DFT results

La4ZnSe3 in I4/mmm
functional: r2SCAN+rVV10
number of 5d electrons per lanthanum atom in filled states: 2.3
occupied La 5d band center relative to the Fermi level: -2.32 eV
number of 4f electrons per lanthanum atom in filled states: 0.1
occupied La 4f band center relative to the Fermi level: -2.27 eV
number of 3d electrons per zinc atom in filled states: 9.9
occupied Zn 3d band center relative to the Fermi level: -7.01 eV

La4RhSe3 in Cmmm
functional: r2SCAN+rVV10
number of 4p electrons per selenium atom in filled states: 4.5
occupied Se 4p band center relative to the Fermi level: -4.11 eV

Zr3RhPt2Zn3 in P-62m
functional: r2SCAN
number of 3d electrons per zinc atom in filled states: 9.9
occupied Zn 3d band center relative to the Fermi level: -7.26 eV

AgAu4Zn2Si in R-3m
functional: r2SCAN
number of 3p electrons per silicon atom in filled states: 3.2
occupied Si 3p band center relative to the Fermi level: -4.51 eV

MoCoNi3 in Cm
functional: r2SCAN
number of 4d electrons per molybdenum atom in filled states: 5.4
occupied Mo 4d band center relative to the Fermi level: -3.31 eV
number of 3d electrons per cobalt atom in filled states: 7.7
occupied Co 3d band center relative to the Fermi level: -2.67 eV
number of 3d electrons per nickel atom in filled states: 8.8
occupied Ni 3d band center relative to the Fermi level: -2.22 eV

YZrSbO6 in P-31c
functional: r2SCAN
number of 4d electrons per yttrium atom in filled states: 1.0
Y 4d-band center vs. VBM (occupied states): -2.38 eV
number of 4d electrons per zirconium atom in filled states: 1.7
Zr 4d-band center vs. VBM (occupied states): -2.76 eV
number of 5s electrons per antimony atom in filled states: 0.7
Sb 5s-band center vs. VBM (occupied states): -7.24 eV

C12H16MgO8 in P21/c
functional: r2SCAN+rVV10
number of 1s electrons per hydrogen atom in filled states: 0.6
H 1s-band center vs. VBM (occupied states): -5.66 eV
number of 2p electrons per carbon atom in filled states: 2.6
C 2p-band center vs. VBM (occupied states): -5.59 eV
number of 2p electrons per oxygen atom in filled states: 4.6
O 2p-band center vs. VBM (occupied states): -4.37 eV

LiAc2USe6 in R3
functional: r2SCAN+rVV10
number of 4p electrons per selenium atom in filled states: 4.5
Se 4p-band center vs. VBM (occupied states): -1.82 eV